* CaPtF6 (space group P-31c, no. 163): DFT-r2SCAN electron band mass 6.20 m_0
* cubic double perovskite Sr2MgTeO6: DFT-r2SCAN electron band mass 0.41 m_0
* margarite-2M1 (CaAl4Si2O10(OH)2): DFT-r2SCAN electron band mass 0.45 m_0
* C6H13CdNO9 (space group P21, no. 4): r²SCAN+rVV10 electron band mass 1.00 m_0
* RbRuCl6 (space group Cccm): r²SCAN+rVV10 electron band mass 4.60 m_0
* Li2S2 (space group P42/mnm, no. 136): DFT-r2SCAN electron band mass 0.60 m_0
* PbBi6Te10 (space group R-3m): r²SCAN+rVV10 electron band mass 0.24 m_0
* BaPtNpO6 (space group P312, no. 149): DFT-r2SCAN electron band mass 8.50 m_0
* Be3P2 (space group P42/nmc, no. 137): DFT-r2SCAN electron band mass 0.30 m_0
* CoCr2Ti3(PO4)6 (space group P1, no. 1): r²SCAN+U electron band mass 27.00 m_0
* Li2NiGe3O8 (space group P4332, no. 212): r²SCAN+U electron band mass 0.41 m_0
* RbErP2O7 (space group P21/c, no. 14): DFT-r2SCAN electron band mass 0.53 m_0